Compound	Symmetry	System	Functional	Remark	Result
VSi2	#180	migration of the helium interstitial, in the fastest direction, along [001]	RPBE + harmonic transition-state theory on rescaled r²SCAN geometries and vibrations	not checked against measurements; rough, as the barrier is comparable to kT; most of the impurity would be trapped at vacancies, so a measured diffusivity would be lower; reaching this path from the most stable site may cost more	log₁₀[D(100 °C)/(m² s⁻¹)] -7.4; log₁₀[D(400 °C)/(m² s⁻¹)] -7.0; log₁₀[D(800 °C)/(m² s⁻¹)] -6.9; activation energy for diffusion from the Arrhenius slope at 400 °C 0.05 eV; log₁₀ of the diffusivity prefactor in m²/s at 400 °C -6.6
W	#229	migration of the argon interstitial	RPBE + harmonic transition-state theory on rescaled r²SCAN geometries and vibrations	not checked against measurements; the small cell strains the interstitial, raising its energy; the small cell strains the saddle, raising its energy; most of the impurity would be trapped at vacancies, so a measured diffusivity would be lower	log₁₀[D(100 °C)/(m² s⁻¹)] -10.9; log₁₀[D(400 °C)/(m² s⁻¹)] -9.2; log₁₀[D(800 °C)/(m² s⁻¹)] -8.4; activation energy for diffusion from the Arrhenius slope at 400 °C 0.28 eV; log₁₀ of the diffusivity prefactor in m²/s at 400 °C -7.1
RuSi	#221	migration of the argon interstitial, at rest Ar takes a site of Si and pushes that atom out	r²SCAN + harmonic transition-state theory	not checked against measurements; the small cell strains the interstitial, raising its energy; the small cell strains the saddle, raising its energy; most of the impurity would be trapped at vacancies, so a measured diffusivity would be lower	log₁₀[D(100 °C)/(m² s⁻¹)] -29.4; log₁₀[D(400 °C)/(m² s⁻¹)] -19.7; log₁₀[D(800 °C)/(m² s⁻¹)] -15.3; activation energy for diffusion from the Arrhenius slope at 400 °C 1.60 eV; log₁₀ of the diffusivity prefactor in m²/s at 400 °C -7.8
V2N	#162	migration of the boron interstitial, in the fastest direction, within the (001) plane	r²SCAN + harmonic transition-state theory	not checked against measurements; the lowest interstitial has a host atom off its site, which may take a high barrier to reach; in the undisturbed crystal it would dissolve less, bind to vacancies more strongly and perhaps move faster; one saddle of the network is mostly a move of host atoms, with an assumed prefactor	log₁₀[D(100 °C)/(m² s⁻¹)] -38.6; log₁₀[D(400 °C)/(m² s⁻¹)] -24.2; log₁₀[D(800 °C)/(m² s⁻¹)] -17.6; activation energy for diffusion from the Arrhenius slope at 400 °C 2.39 eV; log₁₀ of the diffusivity prefactor in m²/s at 400 °C -6.3
RhSi	#62	migration of the iodine interstitial, at rest I takes a site of Si and pushes that atom out, in the fastest direction, along [010]	RPBE + harmonic transition-state theory on rescaled r²SCAN geometries and vibrations	not checked against measurements; the lowest interstitial has a host atom off its site, which may take a high barrier to reach; the small cell strains the interstitial, raising its energy; the small cell strains the saddle, raising its energy; one saddle of the network is mostly a move of host atoms, with an assumed prefactor; a lower path may have been missed; most of the impurity would be trapped at vacancies, so a measured diffusivity would be lower	log₁₀[D(100 °C)/(m² s⁻¹)] -40.8; log₁₀[D(400 °C)/(m² s⁻¹)] -25.6; log₁₀[D(800 °C)/(m² s⁻¹)] -18.6; activation energy for diffusion from the Arrhenius slope at 400 °C 2.52 eV; log₁₀ of the diffusivity prefactor in m²/s at 400 °C -6.7
TaN	#189	migration of the sulfur interstitial, at rest S takes a site of N and pushes that atom out, in the fastest direction, along [001]	r²SCAN + harmonic transition-state theory	not checked against measurements; the small cell strains the interstitial, raising its energy; the small cell strains the saddle, raising its energy; one saddle of the network is mostly a move of host atoms, with an assumed prefactor; a lower path may have been missed; most of the impurity would be trapped at vacancies, so a measured diffusivity would be lower	log₁₀[D(100 °C)/(m² s⁻¹)] -70.4; log₁₀[D(400 °C)/(m² s⁻¹)] -42.3; log₁₀[D(800 °C)/(m² s⁻¹)] -29.2; activation energy for diffusion from the Arrhenius slope at 400 °C 4.67 eV; log₁₀ of the diffusivity prefactor in m²/s at 400 °C -7.3
Ni2Al3	P-3m1	Br migration by the interstitial mechanism, at rest Br takes a site of Ni and pushes that atom out, in the slowest direction, along [001]	r²SCAN + harmonic transition-state theory	not checked against measurements; the lowest interstitial has a host atom off its site, which may take a high barrier to reach; one saddle of the network is mostly a move of host atoms, with an assumed prefactor; most of the impurity would be trapped at vacancies, so a measured diffusivity would be lower; reaching this path from the most stable site may cost more	log₁₀[D(100 °C)/(m² s⁻¹)] -44.4; log₁₀[D(400 °C)/(m² s⁻¹)] -27.2; log₁₀[D(800 °C)/(m² s⁻¹)] -19.2; activation energy for diffusion from the Arrhenius slope at 400 °C 2.85 eV; log₁₀ of the diffusivity prefactor in m²/s at 400 °C -5.8
MoP	#187	migration of the boron interstitial, in the slowest direction, within the (001) plane	PBEsol + harmonic transition-state theory on rescaled r²SCAN geometries and vibrations	not checked against measurements; most of the impurity would be trapped at vacancies, so a measured diffusivity would be lower	log₁₀[D(100 °C)/(m² s⁻¹)] -32.7; log₁₀[D(400 °C)/(m² s⁻¹)] -21.1; log₁₀[D(800 °C)/(m² s⁻¹)] -15.7; activation energy for diffusion from the Arrhenius slope at 400 °C 1.94 eV; log₁₀ of the diffusivity prefactor in m²/s at 400 °C -6.6
RuTi	Pm-3m	F migration by the interstitial mechanism	PBEsol + harmonic transition-state theory on rescaled r²SCAN geometries and vibrations	not checked against measurements; most of the impurity would be trapped at vacancies, so a measured diffusivity would be lower	log₁₀[D(100 °C)/(m² s⁻¹)] -15.1; log₁₀[D(400 °C)/(m² s⁻¹)] -11.7; log₁₀[D(800 °C)/(m² s⁻¹)] -10.1; activation energy for diffusion from the Arrhenius slope at 400 °C 0.56 eV; log₁₀ of the diffusivity prefactor in m²/s at 400 °C -7.5
TiSi2	#63	migration of the sulfur interstitial, on the way S takes a site of Si and pushes that atom out, in the slowest direction, along [010]	RPBE + harmonic transition-state theory on rescaled r²SCAN geometries and vibrations	not checked against measurements; an unconverged hop may be higher; most of the impurity would be trapped at vacancies, so a measured diffusivity would be lower	log₁₀[D(100 °C)/(m² s⁻¹)] -22.7; log₁₀[D(400 °C)/(m² s⁻¹)] -15.6; log₁₀[D(800 °C)/(m² s⁻¹)] -12.2; activation energy for diffusion from the Arrhenius slope at 400 °C 1.19 eV; log₁₀ of the diffusivity prefactor in m²/s at 400 °C -6.7
V2AlC	P63/mmc	O migration by the interstitial mechanism, in the fastest direction, within the (001) plane	PBEsol + harmonic transition-state theory on rescaled r²SCAN geometries and vibrations	not checked against measurements; one saddle of the network is mostly a move of host atoms, with an assumed prefactor	log₁₀[D(100 °C)/(m² s⁻¹)] -32.4; log₁₀[D(400 °C)/(m² s⁻¹)] -20.6; log₁₀[D(800 °C)/(m² s⁻¹)] -15.2; activation energy for diffusion from the Arrhenius slope at 400 °C 1.96 eV; log₁₀ of the diffusivity prefactor in m²/s at 400 °C -6.0
Ta2N	#162	migration of the boron interstitial, at rest B takes a site of N and pushes that atom out, in the slowest direction, along [001]	PBEsol + harmonic transition-state theory on rescaled r²SCAN geometries and vibrations	not checked against measurements; the lowest interstitial has a host atom off its site, which may take a high barrier to reach; in the undisturbed crystal it would dissolve less, bind to vacancies more strongly and perhaps move faster; reaching this path from the most stable site may cost more	log₁₀[D(100 °C)/(m² s⁻¹)] -52.8; log₁₀[D(400 °C)/(m² s⁻¹)] -31.9; log₁₀[D(800 °C)/(m² s⁻¹)] -22.3; activation energy for diffusion from the Arrhenius slope at 400 °C 3.47 eV; log₁₀ of the diffusivity prefactor in m²/s at 400 °C -5.9
NbSi2	P6222	C migration by the interstitial mechanism, in the fastest direction, within the (001) plane	PBEsol + harmonic transition-state theory on rescaled r²SCAN geometries and vibrations	not checked against measurements	log₁₀[D(100 °C)/(m² s⁻¹)] -19.2; log₁₀[D(400 °C)/(m² s⁻¹)] -13.5; log₁₀[D(800 °C)/(m² s⁻¹)] -10.8; activation energy for diffusion from the Arrhenius slope at 400 °C 0.95 eV; log₁₀ of the diffusivity prefactor in m²/s at 400 °C -6.3
TiB2	#191	migration of the nitrogen interstitial, in the slowest direction, within the (001) plane	r²SCAN+rVV10 + harmonic transition-state theory on rescaled r²SCAN geometries and vibrations	not checked against measurements; one hop wasn't confirmed by a DFT saddle, so a barrier may be higher; most of the impurity would be trapped at vacancies, so a measured diffusivity would be lower; reaching this path from the most stable site may cost more	log₁₀[D(100 °C)/(m² s⁻¹)] -12.2; log₁₀[D(400 °C)/(m² s⁻¹)] -10.3; log₁₀[D(800 °C)/(m² s⁻¹)] -9.4; activation energy for diffusion from the Arrhenius slope at 400 °C 0.32 eV; log₁₀ of the diffusivity prefactor in m²/s at 400 °C -7.9
Al	#225	migration of the iodine interstitial, at rest I takes a site of Al and pushes that atom out	RPBE + harmonic transition-state theory on rescaled r²SCAN geometries and vibrations	not checked against measurements; the small cell strains the interstitial, raising its energy; the small cell strains the saddle, raising its energy; one saddle of the network is mostly a move of host atoms, with an assumed prefactor; a lower path may have been missed; most of the impurity would be trapped at vacancies, so a measured diffusivity would be lower; reaching this path from the most stable site may cost more	log₁₀[D(100 °C)/(m² s⁻¹)] -19.4; log₁₀[D(400 °C)/(m² s⁻¹)] -14.4; log₁₀[D(800 °C)/(m² s⁻¹)] -12.1; activation energy for diffusion from the Arrhenius slope at 400 °C 0.83 eV; log₁₀ of the diffusivity prefactor in m²/s at 400 °C -8.2
IrO2	#136	migration of the helium interstitial, in the fastest direction, along [001]	PBEsol + harmonic transition-state theory on rescaled r²SCAN geometries and vibrations	not checked against measurements; rough, as the barrier is comparable to kT	log₁₀[D(100 °C)/(m² s⁻¹)] -7.7; log₁₀[D(400 °C)/(m² s⁻¹)] -7.3; log₁₀[D(800 °C)/(m² s⁻¹)] -7.2; activation energy for diffusion from the Arrhenius slope at 400 °C 0.06 eV; log₁₀ of the diffusivity prefactor in m²/s at 400 °C -6.9
TaC	#225	migration of the helium interstitial	r²SCAN + harmonic transition-state theory	not checked against measurements; the barrier differs much at the rougher settings that chose the path; most of the impurity would be trapped at vacancies, so a measured diffusivity would be lower	log₁₀[D(100 °C)/(m² s⁻¹)] -15.1; log₁₀[D(400 °C)/(m² s⁻¹)] -11.1; log₁₀[D(800 °C)/(m² s⁻¹)] -9.2; activation energy for diffusion from the Arrhenius slope at 400 °C 0.67 eV; log₁₀ of the diffusivity prefactor in m²/s at 400 °C -6.1
an extra Cl atom in amorphous Ru80P20	-	mean over cells, no tunneling	RPBE + harmonic transition-state theory on rescaled r²SCAN geometries and vibrations	not checked against measurements; a most stable site has a host atom moved to another place, and a lower one may have been missed; mostly host atoms move at a saddle, so the prefactor is poor; a site's energy may be too low, if the glass itself settled; for H in metallic glasses such barriers are mostly above the measured ones; a learned potential made the glass; may be off by several orders of magnitude	diffusion coefficient at 25 °C as log₁₀(D/(m²/s)) -45.3; diffusion coefficient at 100 °C as log₁₀(D/(m²/s)) -37.6; diffusion coefficient at 400 °C as log₁₀(D/(m²/s)) -24.0
one additional Ar atom incorporated in an amorphous WSi2 matrix	-	mean over cells, no tunneling	PBEsol + harmonic transition-state theory on rescaled r²SCAN geometries and vibrations	not checked against measurements; a site's energy may be too low, if the glass itself settled; a cell of the glass isn't fully settled; the settled glass's own saddles weren't calculated, which makes the barrier unsure; a most stable site has a host atom moved to another place, and a lower one may have been missed; the chain of hops may not join up in DFT; mostly host atoms move at a saddle, so the prefactor is poor; for H in metallic glasses such barriers are mostly above the measured ones; a learned potential made the glass; may be off by several orders of magnitude	diffusion coefficient at 25 °C as log₁₀(D/(m²/s)) -83.9; diffusion coefficient at 100 °C as log₁₀(D/(m²/s)) -68.4; diffusion coefficient at 400 °C as log₁₀(D/(m²/s)) -41.0
MoSi2	#139	migration of the chlorine interstitial, on the way Cl takes a site of Si and pushes that atom out, in the fastest direction, within the (001) plane	PBEsol + harmonic transition-state theory on rescaled r²SCAN geometries and vibrations	not checked against measurements; one saddle of the network is mostly a move of host atoms, with an assumed prefactor; most of the impurity would be trapped at vacancies, so a measured diffusivity would be lower	log₁₀[D(100 °C)/(m² s⁻¹)] -26.4; log₁₀[D(400 °C)/(m² s⁻¹)] -17.4; log₁₀[D(800 °C)/(m² s⁻¹)] -13.1; activation energy for diffusion from the Arrhenius slope at 400 °C 1.51 eV; log₁₀ of the diffusivity prefactor in m²/s at 400 °C -6.1
Ti2N	#136	migration of the sulfur interstitial, at rest S takes a site of N and pushes that atom out, in the slowest direction, within the (001) plane	RPBE + harmonic transition-state theory on rescaled r²SCAN geometries and vibrations	not checked against measurements; the lowest interstitial has a host atom off its site, which may take a high barrier to reach; in the undisturbed crystal it would dissolve less, bind to vacancies more strongly and perhaps move faster; one saddle of the network is mostly a move of host atoms, with an assumed prefactor; reaching this path from the most stable site may cost more	log₁₀[D(100 °C)/(m² s⁻¹)] -42.0; log₁₀[D(400 °C)/(m² s⁻¹)] -26.3; log₁₀[D(800 °C)/(m² s⁻¹)] -19.1; activation energy for diffusion from the Arrhenius slope at 400 °C 2.60 eV; log₁₀ of the diffusivity prefactor in m²/s at 400 °C -6.9